PBEsol ΔSCF on r²SCAN+rVV10 geometries gives a surface Hf atom (bonded to 6 O, and to O of the adsorbate; 3.2 Å below the adsorbate-free surface's top heavy atom) beside intact adsorbed SiMe3(OEt) on amorphous HfO2 with 6.7 OH per nm² (coverage 0.84 per nm²) (remark: its lab check passed, but had no case like this; one small patch, and a learned potential made the glass; less sure for a transition metal in a compound) a Hf 4f7/2 chemical shift referenced to the substrate's own Hf 4f7/2 line of 0.30 eV.